Relaxed structures from a DFT study of Cr on Si's site at the Si core of the basal 90° Shockley partial in SiC (P63mc)

They can include metastable forms and reference structures, such as a clean host or a free molecule. Learned potentials proposed many of the starting structures, and made any amorphous part.

The defect in the dipole's cell (C448CrSi447, charge +2, net moment 2 μB), relaxed in r2SCAN:
896
Lattice="19.5304 -20.1947 -1.4829 17.7455 20.1947 1.5496 0 0 12.3107" pbc="T T T"
C 7.01 -2.977 -0.084
Si 5.332 -2.252 -0.101
C 19.094 -17.97 -0.022
Si 20.898 -17.345 -0.027
C 20.979 -15.451 -0.005
C 15.684 -15.423 0.002
Si 17.462 -14.798 0.002
Si 22.774 -14.829 -0.001
C 17.496 -12.907 0.019
C 22.812 -12.923 0.023
Si 15.734 -12.275 0.021
Si 21.041 -12.287 0.023
Si 26.388 -12.321 0.045
C 10.429 -10.413 0.027
C 15.735 -10.397 0.036
C 21.052 -10.39 0.04
C 26.399 -10.4 0.05
Si 13.963 -9.777 0.037
Si 19.273 -9.76 0.041
Si 24.619 -9.754 0.046
C 8.649 -7.948 0.006
Si 10.421 -7.353 0.039
C 31.809 -5.318 0.029
Si 6.934 -4.849 -0.032
Si 28.192 -4.613 0.046
C 33.722 -2.808 0.005
C 28.193 -2.62 0.034
Si 31.956 -2.155 -0.004
C 13.942 -7.899 0.052
C 19.253 -7.862 0.058
C 24.617 -7.832 0.058
C 29.973 -7.831 0.051
Si 15.697 -7.257 0.06
Si 21.024 -7.233 0.06
Si 26.401 -7.192 0.06
C 10.414 -5.506 0.062
C 15.648 -5.374 0.081
C 20.975 -5.337 0.077
C 26.391 -5.26 0.07
Si 12.14 -4.817 0.083
Si 17.395 -4.728 0.083
Si 22.743 -4.697 0.08
C 12.086 -2.933 0.129
C 17.284 -2.834 0.103
C 22.638 -2.796 0.102
Si 15.484 -2.219 0.117
Si 20.801 -2.19 0.101
Si 26.294 -2.128 0.094
C 15.263 -0.334 0.144
C 20.603 -0.303 0.118
Si 18.778 0.326 0.116
Cr 28.556 0.34 0.1
Si 24.054 0.429 0.111
Si 10.321 -2.406 0.156
C 26.125 -0.204 0.159
Si 13.431 0.279 0.193
C 9.899 -0.573 0.452
C 8.309 -0.558 1.101
Si 7.89 -2.39 1.442
C 2.924 -0.317 1.419
Si 4.756 0.293 1.37
C 4.934 2.183 1.433
Si 6.777 2.766 1.44
Si 18.246 -17.33 1.522
C 23.654 -15.472 1.534
C 18.325 -15.44 1.537
Si 14.835 -14.771 1.544
Si 20.11 -14.811 1.538
Si 7.767 -7.345 1.539
C 7.78 -5.492 1.522
C 4.434 -2.874 1.45
Si 2.71 -2.213 1.456
Si 34.665 -2.188 1.539
C 29.71 -0.264 1.508
C 34.863 -0.291 1.508
Si 36.678 0.334 1.513
Si 31.463 0.405 1.491
C 31.582 2.279 1.538
Si 33.364 2.891 1.537
C 6.818 4.675 1.495
Si 10.431 10.429 1.543
C 15.799 12.31 1.532
C 21.1 12.286 1.535
Si 17.584 12.933 1.53
Si 22.871 12.891 1.536
Si 12.242 12.967 1.528
C 17.641 14.826 1.51
C 22.908 14.766 1.513
Si 14.098 15.483 1.509
Si 19.434 15.453 1.504
C 19.548 17.351 1.475
Si 17.806 17.996 1.479
C 14.854 -12.893 1.559
C 20.149 -12.912 1.558
C 25.487 -12.948 1.577
Si 13.092 -12.266 1.56
Si 18.383 -12.281 1.561
Si 23.711 -12.299 1.567
C 13.088 -10.403 1.572
C 18.388 -10.393 1.577
C 23.725 -10.391 1.582
Si 11.314 -9.801 1.569
Si 16.614 -9.763 1.579
Si 21.943 -9.756 1.582
Si 27.292 -9.757 1.592
C 11.303 -7.942 1.578
C 16.59 -7.874 1.596
C 21.932 -7.849 1.596
C 27.298 -7.825 1.596
Si 13.055 -7.295 1.593
Si 18.353 -7.243 1.599
Si 23.71 -7.214 1.599
Si 29.084 -7.19 1.591
C 13.021 -5.423 1.618
C 18.3 -5.354 1.618
C 23.677 -5.305 1.613
C 29.101 -5.251 1.584
Si 9.543 -4.915 1.602
Si 14.754 -4.751 1.625
Si 20.057 -4.715 1.619
Si 25.457 -4.653 1.615
Si 30.937 -4.683 1.574
C 19.945 -2.82 1.636
C 31.018 -2.781 1.552
C 25.39 -2.729 1.633
Si 18.13 -2.203 1.642
Si 23.521 -2.166 1.634
Si 29.243 -2.115 1.569
Si 21.452 0.35 1.645
C 10.512 2.085 1.648
C 15.945 2.202 1.642
C 21.267 2.233 1.625
C 26.421 2.418 1.632
Si 12.305 2.768 1.644
Si 17.704 2.84 1.628
Si 22.992 2.894 1.632
Si 28.166 3.029 1.551
C 12.238 4.671 1.601
C 17.618 4.727 1.603
C 22.928 4.767 1.599
C 28.178 4.87 1.564
Si 8.626 5.283 1.56
Si 14.021 5.33 1.599
Si 19.379 5.37 1.598
Si 24.666 5.442 1.592
Si 29.946 5.457 1.557
C 8.635 7.216 1.554
C 13.993 7.238 1.576
C 19.341 7.26 1.578
C 24.646 7.304 1.575
C 29.953 7.32 1.57
Si 12.204 7.86 1.568
Si 17.558 7.882 1.575
Si 22.869 7.902 1.575
Si 28.181 7.928 1.57
C 12.207 9.775 1.55
C 17.551 9.772 1.556
C 22.857 9.77 1.561
Si 15.776 10.407 1.551
Si 21.088 10.401 1.555
Si 26.398 10.386 1.567
C 9.558 -3.086 1.666
C 14.655 -2.859 1.654
Si 12.869 -2.259 1.677
C 17.934 -0.316 1.654
C 23.331 -0.273 1.659
Si 16.112 0.31 1.673
C 12.582 -0.377 1.759
Si 26.656 0.605 1.777
Si 10.706 0.186 1.891
Si 7.491 0.207 2.749
C 5.616 -0.359 2.88
Si 28.986 0.574 2.925
Si 6.934 -4.849 3.046
C 7.01 -2.977 2.994
Si 5.331 -2.252 2.977
C 32.255 -0.269 3.033
Si 2.068 0.322 2.968
C 7.684 2.105 2.969
C 2.235 2.213 2.99
Si 4.053 2.825 2.981
Si 5.929 5.329 3.035
C 20.287 14.81 3.048
Si 22.069 15.425 3.043
Si 16.778 15.465 3.046
C 16.888 17.364 3.023
C 19.098 -17.969 3.058
Si 20.899 -17.345 3.052
C 20.98 -15.451 3.074
C 15.687 -15.423 3.078
Si 17.464 -14.798 3.08
Si 22.775 -14.828 3.077
C 17.498 -12.907 3.097
C 22.813 -12.922 3.101
Si 15.737 -12.272 3.1
Si 21.041 -12.287 3.101
Si 26.388 -12.32 3.123
C 10.429 -10.411 3.106
C 15.736 -10.395 3.114
C 21.052 -10.39 3.117
C 26.399 -10.4 3.127
Si 13.964 -9.775 3.115
Si 19.273 -9.76 3.119
Si 24.619 -9.754 3.124
C 8.648 -7.948 3.084
C 13.942 -7.898 3.13
C 19.253 -7.862 3.135
C 24.617 -7.833 3.136
C 29.975 -7.833 3.131
Si 10.421 -7.353 3.117
Si 15.698 -7.257 3.137
Si 21.025 -7.232 3.138
Si 26.4 -7.19 3.137
C 10.414 -5.506 3.14
C 26.389 -5.26 3.146
C 31.816 -5.325 3.115
Si 28.188 -4.606 3.124
C 33.739 -2.816 3.087
C 28.19 -2.631 3.103
Si 31.982 -2.161 3.082
Si 34.052 0.351 3.056
C 34.203 2.24 3.071
C 28.998 2.396 3.086
Si 9.545 2.69 3.139
Si 30.779 2.958 3.082
C 9.528 4.624 3.118
C 14.938 4.709 3.143
C 20.281 4.739 3.139
C 25.548 4.845 3.135
C 30.807 4.819 3.093
Si 11.32 5.293 3.131
Si 16.71 5.354 3.137
Si 22.03 5.391 3.136
Si 27.301 5.481 3.106
C 11.311 7.218 3.109
C 16.673 7.252 3.116
C 21.998 7.272 3.117
C 27.295 7.334 3.108
Si 9.53 7.859 3.094
Si 14.885 7.871 3.112
Si 20.219 7.889 3.114
Si 25.52 7.923 3.113
C 9.537 9.784 3.083
C 14.883 9.772 3.093
C 20.208 9.77 3.097
C 25.511 9.778 3.106
Si 13.105 10.412 3.087
Si 18.437 10.406 3.091
Si 23.737 10.393 3.098
C 13.126 12.327 3.071
C 18.457 12.301 3.072
C 23.739 12.263 3.08
Si 14.92 12.942 3.068
Si 20.234 12.921 3.07
C 14.973 14.841 3.05
C 15.648 -5.374 3.159
C 20.976 -5.336 3.153
Si 12.14 -4.817 3.161
Si 17.395 -4.728 3.16
Si 22.744 -4.695 3.155
C 12.086 -2.933 3.207
C 17.284 -2.835 3.179
C 22.643 -2.793 3.167
Si 10.321 -2.406 3.233
Si 15.484 -2.219 3.194
Si 20.807 -2.19 3.171
Si 26.279 -2.095 3.183
C 15.263 -0.334 3.22
C 20.617 -0.303 3.178
Si 18.785 0.326 3.183
Si 24.113 0.395 3.229
C 13.249 2.17 3.195
C 18.616 2.216 3.168
C 23.88 2.269 3.171
Si 15.021 2.818 3.176
Si 20.361 2.857 3.163
Si 25.567 2.997 3.178
C 25.995 -0.205 3.309
Si 13.431 0.279 3.27
C 9.898 -0.573 3.53
C 8.309 -0.558 4.179
Si 4.755 0.293 4.448
C 4.433 -2.873 4.529
Si 7.89 -2.39 4.52
Si 2.709 -2.212 4.535
C 2.922 -0.317 4.499
C 29.624 -0.205 4.473
C 4.934 2.183 4.512
Si 6.776 2.766 4.518
C 17.996 19.892 4.535
Si 18.243 -17.33 4.6
C 23.653 -15.472 4.612
C 18.324 -15.441 4.616
Si 14.835 -14.77 4.62
Si 20.109 -14.811 4.616
C 14.856 -12.891 4.636
C 20.149 -12.913 4.636
Si 13.093 -12.265 4.638
Si 18.383 -12.281 4.639
Si 23.711 -12.299 4.645
Si 11.314 -9.802 4.648
Si 7.767 -7.345 4.617
C 7.78 -5.492 4.6
C 31.002 -2.766 4.627
Si 34.672 -2.189 4.622
Si 29.219 -2.077 4.613
C 34.877 -0.293 4.599
Si 36.683 0.335 4.598
Si 31.437 0.39 4.557
C 31.585 2.276 4.607
Si 33.366 2.888 4.613
Si 28.164 3.04 4.643
C 6.818 4.675 4.573
C 28.178 4.877 4.635
Si 8.626 5.283 4.638
Si 29.949 5.462 4.636
C 8.635 7.216 4.632
C 29.953 7.325 4.647
Si 12.205 7.86 4.646
Si 28.181 7.932 4.649
C 12.208 9.775 4.628
C 17.551 9.772 4.634
C 22.856 9.772 4.639
Si 10.431 10.428 4.622
Si 15.776 10.406 4.629
Si 21.087 10.402 4.633
Si 26.397 10.387 4.645
C 15.799 12.31 4.611
C 21.099 12.287 4.613
Si 17.584 12.932 4.608
Si 22.871 12.892 4.614
Si 12.245 12.963 4.611
C 17.642 14.826 4.588
C 22.907 14.767 4.591
Si 14.104 15.478 4.59
Si 19.434 15.453 4.582
C 19.549 17.351 4.553
Si 17.807 17.995 4.557
C 25.486 -12.948 4.654
C 13.088 -10.403 4.651
C 18.388 -10.393 4.655
C 23.725 -10.391 4.659
Si 16.614 -9.763 4.657
Si 21.942 -9.757 4.66
Si 27.292 -9.756 4.669
C 11.303 -7.943 4.657
C 16.59 -7.874 4.674
C 21.93 -7.85 4.674
C 27.297 -7.824 4.674
Si 13.055 -7.295 4.671
Si 18.353 -7.242 4.677
Si 23.708 -7.215 4.677
Si 29.082 -7.187 4.669
C 13.021 -5.423 4.696
C 18.3 -5.353 4.695
C 23.672 -5.308 4.689
C 29.097 -5.248 4.661
Si 9.543 -4.915 4.68
Si 14.754 -4.751 4.703
Si 20.057 -4.715 4.695
Si 25.451 -4.653 4.69
Si 30.929 -4.673 4.651
C 9.558 -3.086 4.744
C 14.656 -2.859 4.732
C 19.946 -2.819 4.708
C 25.371 -2.741 4.707
Si 18.132 -2.202 4.716
Si 23.504 -2.162 4.711
C 17.937 -0.316 4.724
C 23.268 -0.277 4.736
Si 16.113 0.31 4.746
Si 21.441 0.344 4.721
C 10.512 2.084 4.725
C 15.944 2.202 4.718
C 21.257 2.231 4.703
C 26.432 2.399 4.71
Si 12.306 2.768 4.721
Si 17.703 2.839 4.704
Si 22.985 2.887 4.706
C 12.239 4.671 4.679
C 17.618 4.726 4.679
C 22.924 4.766 4.677
Si 14.021 5.33 4.676
Si 19.379 5.369 4.674
Si 24.66 5.448 4.671
C 13.993 7.238 4.654
C 19.341 7.26 4.655
C 24.643 7.31 4.655
Si 17.558 7.881 4.652
Si 22.867 7.904 4.653
Si 12.87 -2.259 4.755
C 12.582 -0.377 4.837
Si 10.707 0.186 4.969
Si 26.657 0.565 4.955
Si 7.492 0.207 5.827
C 5.616 -0.359 5.958
Si 2.067 0.322 6.05
Si 28.828 0.565 5.952
C 7.684 2.105 6.046
C 19.09 -17.97 6.138
Si 20.895 -17.345 6.131
Si 6.934 -4.849 6.124
C 7.01 -2.977 6.072
Si 5.331 -2.252 6.055
C 32.228 -0.268 6.107
Si 34.033 0.351 6.132
C 2.234 2.213 6.07
C 34.199 2.239 6.149
C 29.013 2.406 6.149
Si 4.052 2.825 6.06
Si 5.928 5.329 6.113
Si 14.921 12.941 6.148
Si 20.233 12.922 6.148
C 14.975 14.839 6.132
C 20.287 14.81 6.126
Si 22.069 15.425 6.121
Si 16.779 15.464 6.126
C 16.892 17.363 6.104
C 20.978 -15.452 6.152
C 15.684 -15.424 6.155
Si 17.461 -14.799 6.157
Si 22.773 -14.829 6.155
C 17.497 -12.908 6.174
C 22.812 -12.923 6.179
Si 15.736 -12.273 6.178
Si 21.04 -12.288 6.179
Si 26.388 -12.32 6.2
C 10.428 -10.414 6.184
C 15.736 -10.395 6.193
C 21.051 -10.391 6.195
C 26.398 -10.4 6.205
Si 13.963 -9.776 6.194
Si 19.272 -9.76 6.197
Si 24.619 -9.754 6.202
C 8.649 -7.948 6.162
C 13.943 -7.899 6.209
C 19.252 -7.863 6.213
C 24.616 -7.833 6.213
C 29.974 -7.832 6.209
Si 10.421 -7.353 6.195
Si 15.698 -7.257 6.216
Si 21.023 -7.233 6.215
Si 26.399 -7.189 6.214
C 10.414 -5.506 6.218
C 15.649 -5.374 6.237
C 20.972 -5.338 6.231
C 26.384 -5.262 6.222
C 31.812 -5.321 6.192
Si 12.14 -4.817 6.239
Si 17.395 -4.727 6.238
Si 22.739 -4.698 6.231
Si 28.179 -4.593 6.194
C 22.631 -2.798 6.245
C 33.73 -2.813 6.164
C 28.168 -2.609 6.166
Si 20.799 -2.188 6.248
Si 31.967 -2.16 6.158
C 18.61 2.216 6.246
C 23.866 2.263 6.246
Si 9.545 2.691 6.216
Si 20.354 2.856 6.238
Si 25.56 2.989 6.235
Si 30.772 2.955 6.151
C 9.528 4.624 6.195
C 14.938 4.709 6.22
C 20.278 4.74 6.216
C 25.543 4.842 6.208
C 30.812 4.821 6.167
Si 11.321 5.293 6.208
Si 16.71 5.354 6.215
Si 22.027 5.391 6.211
Si 27.298 5.481 6.181
C 11.311 7.218 6.187
C 16.673 7.252 6.194
C 21.997 7.272 6.194
C 27.294 7.333 6.186
Si 9.53 7.859 6.172
Si 14.885 7.871 6.19
Si 20.218 7.889 6.191
Si 25.519 7.924 6.191
C 9.537 9.784 6.161
C 14.883 9.771 6.171
C 20.207 9.77 6.174
C 25.511 9.779 6.184
Si 13.106 10.411 6.166
Si 18.437 10.406 6.17
Si 23.737 10.393 6.176
C 13.127 12.325 6.152
C 18.456 12.301 6.15
C 23.739 12.263 6.158
C 12.086 -2.933 6.285
C 17.286 -2.833 6.256
Si 10.322 -2.406 6.311
Si 15.486 -2.218 6.271
Si 26.23 -2.089 6.259
C 15.266 -0.333 6.297
C 20.592 -0.302 6.254
Si 13.432 0.279 6.347
Si 18.776 0.325 6.26
Si 24.044 0.375 6.305
C 13.25 2.17 6.272
Si 15.022 2.818 6.253
C 25.831 -0.231 6.397
C 9.899 -0.573 6.607
C 8.31 -0.558 7.256
C 29.601 -0.203 7.505
Si 4.756 0.293 7.526
C 4.434 -2.874 7.607
Si 7.89 -2.39 7.598
Si 2.71 -2.213 7.613
C 2.925 -0.317 7.577
Si 31.391 0.391 7.625
C 4.934 2.183 7.59
Si 6.777 2.766 7.595
C 19.549 17.351 7.632
Si 17.806 17.996 7.638
C 17.993 19.893 7.621
Si 18.234 -17.332 7.68
C 23.653 -15.472 7.69
C 18.319 -15.442 7.694
Si 14.829 -14.774 7.697
Si 20.106 -14.813 7.695
C 14.854 -12.895 7.713
C 20.148 -12.914 7.714
C 25.486 -12.948 7.732
Si 13.091 -12.27 7.716
Si 18.381 -12.282 7.717
Si 23.711 -12.299 7.723
C 13.087 -10.407 7.729
C 18.388 -10.394 7.733
C 23.724 -10.392 7.737
Si 11.314 -9.803 7.725
Si 16.614 -9.764 7.735
Si 21.941 -9.758 7.737
Si 27.291 -9.756 7.747
C 11.303 -7.943 7.734
Si 7.767 -7.346 7.694
Si 13.055 -7.295 7.749
Si 29.079 -7.184 7.744
C 7.78 -5.492 7.677
C 29.09 -5.244 7.734
Si 30.922 -4.668 7.726
C 30.986 -2.763 7.702
Si 34.658 -2.186 7.7
Si 29.201 -2.066 7.672
C 34.844 -0.29 7.686
Si 36.667 0.335 7.68
C 31.579 2.274 7.681
Si 33.356 2.886 7.688
Si 28.165 3.036 7.695
C 6.818 4.675 7.65
C 28.176 4.874 7.709
Si 8.626 5.283 7.716
Si 24.659 5.446 7.743
Si 29.949 5.459 7.709
C 8.635 7.216 7.71
C 13.993 7.238 7.731
C 19.341 7.26 7.733
C 24.643 7.308 7.733
C 29.953 7.322 7.723
Si 12.205 7.86 7.724
Si 17.558 7.881 7.73
Si 22.867 7.903 7.731
Si 28.18 7.927 7.727
C 12.207 9.775 7.707
C 17.551 9.772 7.712
C 22.856 9.771 7.717
Si 10.431 10.429 7.699
Si 15.776 10.407 7.707
Si 21.087 10.402 7.71
Si 26.398 10.386 7.723
C 15.799 12.31 7.69
C 21.099 12.287 7.691
Si 17.584 12.932 7.687
Si 22.871 12.891 7.692
Si 12.243 12.967 7.688
C 17.642 14.826 7.668
C 22.907 14.766 7.669
Si 14.1 15.48 7.668
Si 19.434 15.454 7.661
C 16.59 -7.874 7.752
C 21.928 -7.852 7.752
C 27.295 -7.824 7.751
Si 18.353 -7.243 7.755
Si 23.705 -7.218 7.754
C 13.022 -5.423 7.774
C 18.3 -5.353 7.773
C 23.665 -5.314 7.767
Si 9.543 -4.915 7.758
Si 14.755 -4.751 7.78
Si 20.057 -4.714 7.774
Si 25.442 -4.663 7.766
C 9.558 -3.086 7.822
C 14.657 -2.858 7.809
C 19.946 -2.818 7.79
C 25.347 -2.76 7.786
Si 12.87 -2.259 7.833
Si 18.131 -2.201 7.796
Si 23.483 -2.165 7.79
C 17.935 -0.315 7.807
C 23.2 -0.283 7.817
Si 16.113 0.31 7.826
Si 21.406 0.343 7.801
C 10.512 2.084 7.803
C 15.943 2.202 7.797
C 21.247 2.232 7.781
C 26.425 2.398 7.766
Si 12.306 2.768 7.799
Si 17.702 2.839 7.783
Si 22.975 2.89 7.772
C 12.239 4.671 7.756
C 17.617 4.726 7.758
C 22.921 4.767 7.754
Si 14.022 5.33 7.754
Si 19.378 5.369 7.752
C 12.583 -0.377 7.914
Si 26.601 0.554 7.949
Si 10.707 0.186 8.046
Si 7.492 0.207 8.904
C 5.617 -0.359 9.035
Si 28.787 0.555 8.978
C 7.01 -2.977 9.15
Si 5.332 -2.252 9.133
Si 2.067 0.322 9.125
C 7.684 2.105 9.124
C 2.233 2.213 9.146
Si 4.052 2.825 9.137
C 19.091 -17.97 9.213
Si 20.896 -17.346 9.207
C 20.978 -15.452 9.229
C 15.676 -15.427 9.235
Si 17.456 -14.801 9.236
Si 22.773 -14.829 9.233
C 8.649 -7.949 9.239
Si 6.935 -4.85 9.201
C 33.713 -2.803 9.242
C 28.147 -2.62 9.236
Si 31.941 -2.15 9.236
C 32.144 -0.256 9.211
Si 33.993 0.356 9.223
C 34.182 2.24 9.231
C 29 2.387 9.209
Si 30.758 2.949 9.219
C 30.806 4.815 9.243
Si 5.928 5.329 9.191
Si 9.53 7.859 9.249
C 9.537 9.784 9.238
C 14.882 9.772 9.249
Si 13.105 10.413 9.244
Si 18.437 10.406 9.247
C 13.126 12.328 9.23
C 18.457 12.301 9.228
C 23.74 12.262 9.235
Si 14.92 12.943 9.226
Si 20.234 12.921 9.226
C 14.971 14.843 9.211
C 20.287 14.81 9.204
Si 22.069 15.425 9.199
Si 16.776 15.466 9.203
C 16.883 17.366 9.182
C 17.495 -12.909 9.253
C 22.812 -12.923 9.257
Si 15.734 -12.276 9.255
Si 21.04 -12.288 9.256
Si 26.388 -12.32 9.278
C 10.429 -10.415 9.261
C 15.735 -10.398 9.271
C 21.051 -10.392 9.273
C 26.398 -10.4 9.283
Si 13.963 -9.777 9.271
Si 19.272 -9.76 9.275
Si 24.618 -9.755 9.279
C 13.943 -7.9 9.286
C 19.252 -7.863 9.291
C 24.615 -7.835 9.291
C 29.972 -7.829 9.285
Si 10.421 -7.353 9.272
Si 15.698 -7.257 9.293
Si 21.023 -7.233 9.293
Si 26.397 -7.192 9.292
C 10.414 -5.506 9.295
C 15.648 -5.374 9.315
C 20.973 -5.337 9.31
C 26.38 -5.265 9.3
C 31.806 -5.314 9.27
Si 12.14 -4.817 9.316
Si 17.395 -4.727 9.316
Si 22.74 -4.698 9.312
Si 28.172 -4.598 9.266
C 17.286 -2.833 9.335
C 22.633 -2.797 9.335
Si 15.486 -2.218 9.35
Si 20.797 -2.188 9.333
Si 26.218 -2.115 9.318
C 20.588 -0.302 9.348
Si 18.773 0.325 9.347
Si 23.991 0.379 9.349
C 18.609 2.216 9.326
C 23.862 2.267 9.316
Si 9.545 2.691 9.294
Si 15.022 2.818 9.332
Si 20.353 2.858 9.317
Si 25.556 2.995 9.282
C 9.528 4.624 9.273
C 14.938 4.709 9.299
C 20.278 4.74 9.296
C 25.544 4.839 9.284
Si 11.321 5.293 9.286
Si 16.71 5.354 9.293
Si 22.026 5.392 9.288
Si 27.305 5.463 9.261
C 11.311 7.218 9.264
C 16.673 7.252 9.272
C 21.997 7.273 9.272
C 27.297 7.321 9.267
Si 14.885 7.871 9.267
Si 20.218 7.889 9.269
Si 25.522 7.919 9.269
C 20.207 9.77 9.252
C 25.513 9.775 9.262
Si 23.738 10.391 9.253
C 12.087 -2.932 9.362
Si 10.322 -2.406 9.389
C 15.265 -0.333 9.376
C 25.774 -0.251 9.399
Si 13.432 0.279 9.426
C 13.25 2.17 9.351
C 9.899 -0.573 9.685
C 8.31 -0.558 10.334
C 29.353 -0.184 10.628
Si 4.757 0.293 10.603
C 4.434 -2.874 10.684
Si 7.891 -2.39 10.675
Si 2.71 -2.213 10.689
C 2.925 -0.318 10.653
C 34.855 -0.291 10.747
Si 36.672 0.335 10.749
Si 31.301 0.422 10.746
C 4.934 2.183 10.667
Si 6.777 2.766 10.672
C 6.818 4.675 10.728
C 17.641 14.827 10.744
C 22.908 14.766 10.746
Si 14.093 15.486 10.745
Si 19.433 15.454 10.738
C 19.548 17.351 10.709
Si 17.805 17.996 10.714
C 17.994 19.892 10.694
Si 18.238 -17.331 10.753
C 23.653 -15.472 10.767
C 18.32 -15.442 10.77
Si 14.823 -14.782 10.777
Si 20.107 -14.812 10.771
C 14.85 -12.9 10.791
C 20.148 -12.913 10.791
C 25.486 -12.948 10.81
Si 13.089 -12.271 10.793
Si 18.381 -12.282 10.793
Si 23.711 -12.299 10.8
C 13.087 -10.407 10.805
C 18.388 -10.394 10.81
C 23.725 -10.391 10.815
Si 11.314 -9.803 10.802
Si 16.613 -9.764 10.812
Si 21.942 -9.757 10.815
Si 27.291 -9.757 10.825
C 11.303 -7.943 10.811
C 16.59 -7.875 10.829
C 21.93 -7.85 10.83
C 27.296 -7.824 10.829
Si 7.767 -7.346 10.772
Si 13.055 -7.295 10.826
Si 18.353 -7.243 10.833
Si 23.708 -7.216 10.832
Si 29.08 -7.186 10.822
C 7.78 -5.492 10.755
C 23.671 -5.31 10.847
C 29.088 -5.242 10.811
Si 9.543 -4.915 10.835
Si 25.45 -4.661 10.849
Si 30.915 -4.661 10.803
C 30.965 -2.741 10.781
Si 34.659 -2.186 10.773
Si 29.16 -2.071 10.751
C 31.548 2.283 10.768
C 26.424 2.379 10.827
Si 22.98 2.897 10.845
Si 33.341 2.885 10.77
Si 28.189 2.972 10.789
C 12.239 4.671 10.834
C 17.618 4.727 10.837
C 22.923 4.769 10.831
C 28.177 4.833 10.794
Si 8.626 5.283 10.793
Si 14.021 5.33 10.832
Si 19.378 5.37 10.831
Si 24.662 5.444 10.821
Si 29.945 5.442 10.789
C 8.635 7.216 10.787
C 13.993 7.238 10.809
C 19.341 7.26 10.811
C 24.644 7.305 10.81
C 29.95 7.311 10.802
Si 12.204 7.86 10.801
Si 17.558 7.881 10.808
Si 22.868 7.902 10.809
Si 28.181 7.925 10.804
C 12.207 9.775 10.784
C 17.551 9.772 10.789
C 22.857 9.77 10.794
Si 10.43 10.43 10.776
Si 15.776 10.407 10.784
Si 21.088 10.401 10.788
Si 26.398 10.385 10.8
C 15.799 12.31 10.767
C 21.1 12.286 10.768
Si 17.584 12.933 10.764
Si 22.872 12.891 10.769
Si 12.241 12.97 10.766
C 13.021 -5.423 10.851
C 18.3 -5.354 10.851
Si 14.754 -4.751 10.858
Si 20.057 -4.715 10.853
C 9.558 -3.086 10.899
C 14.656 -2.858 10.887
C 19.945 -2.819 10.871
C 25.371 -2.744 10.878
Si 12.87 -2.259 10.91
Si 18.13 -2.201 10.876
Si 23.497 -2.166 10.877
C 17.933 -0.315 10.89
C 23.243 -0.276 10.912
Si 16.112 0.31 10.907
Si 21.416 0.346 10.89
Si 26.449 0.574 10.851
C 10.512 2.085 10.881
C 15.944 2.202 10.876
C 21.256 2.233 10.861
Si 12.306 2.768 10.877
Si 17.703 2.839 10.863
C 12.583 -0.377 10.992
Si 10.707 0.186 11.124
Si 7.492 0.207 11.982
C 5.617 -0.359 12.113
C 32.192 -0.262 12.248
Si 2.068 0.321 12.2
C 7.684 2.105 12.202
C 2.234 2.213 12.223
Si 4.053 2.825 12.214
Si 34.02 0.354 12.277
C 34.188 2.24 12.302
C 28.968 2.325 12.343
Si 30.732 2.92 12.32
C 30.794 4.798 12.329
Si 5.929 5.329 12.268
Si 27.309 5.468 12.335
C 11.311 7.218 12.342
C 16.673 7.252 12.349
C 27.298 7.323 12.34
Si 9.53 7.859 12.327
Si 14.885 7.871 12.345
Si 20.219 7.889 12.347
Si 25.522 7.919 12.345
C 9.537 9.784 12.315
C 14.882 9.772 12.326
C 20.208 9.77 12.33
C 25.513 9.775 12.339
Si 13.105 10.412 12.32
Si 18.438 10.406 12.325
Si 23.738 10.391 12.331
C 13.126 12.327 12.305
C 18.457 12.301 12.305
C 23.74 12.262 12.313
Si 14.92 12.944 12.302
Si 20.234 12.921 12.303
C 14.971 14.844 12.284
C 20.287 14.809 12.281
Si 22.069 15.425 12.276
Si 16.776 15.466 12.279
C 16.884 17.366 12.257
C 13.249 2.17 12.428
C 18.615 2.216 12.404
C 23.878 2.282 12.392
Si 9.545 2.69 12.371
Si 15.021 2.818 12.41
Si 20.359 2.859 12.396
Si 25.576 2.992 12.393
C 9.528 4.624 12.35
C 14.938 4.709 12.376
C 20.28 4.74 12.374
C 25.553 4.835 12.358
Si 11.32 5.293 12.364
Si 16.71 5.355 12.371
Si 22.029 5.391 12.368
C 21.998 7.271 12.35
C 17.995 19.892 13.767
